Calculated properties

monoclinic InGaZnO4 (space group P2/m), (Al_Ga + O_i) complex, Ga and Zn ordered in rows, charge +2, C1 symmetry, atom: the defect's O, with 2 O and 1 In as neighbours / DFT (r2SCAN) / on-site force constant (stiffest axis, with all other atoms held) 31.6 eV/Å² / on-site force constant (middle axis, with all other atoms held) 20.0 eV/Å² / on-site force constant (softest axis, with all other atoms held) 5.05 eV/Å²
OH-terminated α-cristobalite SiO2(101) bearing 4.9 single Si–OH groups per square nanometer, O atom (in C2HO3Ru; bonded to C; one of 2 alike) of the adsorbed product of the step O-Ru(C5H5)(CO)2* + H2O → O-Ru(OH)(CO)2* + CpH (earlier: RuCpEt(CO)2 binds at O-H and loses Et as C2H6), coverage 0.61 per nm² / HSE06 ΔSCF on r2SCAN+rVV10 geometries (remark: its lab check passed, but had no case like this; the product may have lower forms) / core-level O 1s binding energy (from the vacuum level of the adsorbate-free surface, calibrated to one measured line) 540.30 eV / core-level O 1s binding-energy shift (relative to the substrate's own line) 2.35 eV